DFT results

delta2-molybdenum mononitride, ε_[11-20] = +4.5%, uniaxial by RPBE → density of states within about 0.2 eV of the Fermi level 0.489 states/eV per atom, mean Fermi velocity 6.586 10⁵ m/s
hexagonal LuRh3B2 in P6/mmm, #191 by DFT-PBEsol → density of states within about 0.2 eV of the Fermi level 0.377 states/eV per atom
hexagonal SnS (stannous sulfide) in P-6m2, #187 by DFT-r2SCAN → density of states within about 0.2 eV of the Fermi level 0.200 states/eV per atom, mean Fermi velocity 7.399 10⁵ m/s
1T-platinum(IV) selenide, +2.4% (0001) biaxial strain, out-of-plane dimension fixed by optB88-vdW (remark: doubtful: it relaxed to a cell whose proportions differ from the given one's by over 8%) → density of states within about 0.2 eV of the Fermi level 0.171 states/eV per atom, energy relative to the unstrained cell 15.71 meV/atom, mean in-plane stress, positive in tension 4.505 GPa